La2Ni3RuGa4 in P-4m2 | r2SCAN meta-GGA | maximum ρλ over the transport axes 28.9 ×10⁻¹⁶ Ω m²
ScZr2Ga9 in P4/mmm | r2SCAN meta-GGA | maximum ρλ over the transport axes 12.6 ×10⁻¹⁶ Ω m²
Sr2Rh4GeSb3 in P-4m2 | r2SCAN meta-GGA | maximum ρλ over the transport axes 34.6 ×10⁻¹⁶ Ω m² | spin polarization of the current 5 %
Sr2Ni3IrAs4 in P-4m2 | r2SCAN meta-GGA | maximum ρλ over the transport axes 43.4 ×10⁻¹⁶ Ω m²
La5In2Se2 in Cmce | r2SCAN+rVV10 | maximum ρλ over the transport axes 37.2 ×10⁻¹⁶ Ω m²
MoRh4Pt3 in I4/mmm | r2SCAN meta-GGA | maximum ρλ over the transport axes 12.3 ×10⁻¹⁶ Ω m²
AuZnAl4 in P4/mmm | r2SCAN meta-GGA | maximum ρλ over the transport axes 22.7 ×10⁻¹⁶ Ω m²
Pt9CuSb2 in P4/mmm | r2SCAN meta-GGA | maximum ρλ over the transport axes 30.3 ×10⁻¹⁶ Ω m²
Ag3O in P-31m | r2SCAN meta-GGA | maximum ρλ over the transport axes 70.5 ×10⁻¹⁶ Ω m²
Y3Rh9B2As in P-3m1 | r2SCAN meta-GGA | maximum ρλ over the transport axes 27.1 ×10⁻¹⁶ Ω m²
Sr3CaY3Se8 in R-3m | r2SCAN+rVV10 | maximum ρλ over the transport axes 48.1 ×10⁻¹⁶ Ω m²
NiCu5Zn6 in Cmmm | r2SCAN meta-GGA | maximum ρλ over the transport axes 8.66 ×10⁻¹⁶ Ω m²
Sc2CuAl in P4/mmm | r2SCAN meta-GGA | maximum ρλ over the transport axes 14.2 ×10⁻¹⁶ Ω m²
Zr2Pd2Sn in P4/mbm | r2SCAN meta-GGA | maximum ρλ over the transport axes 25.5 ×10⁻¹⁶ Ω m²
Fe4Co8Ga3Si in R-3m | r2SCAN meta-GGA | maximum ρλ over the transport axes 15.5 ×10⁻¹⁶ Ω m² | spin polarization of the current 99 %
Y2CuGe3 in Fmmm | r2SCAN meta-GGA | maximum ρλ over the transport axes 30.9 ×10⁻¹⁶ Ω m²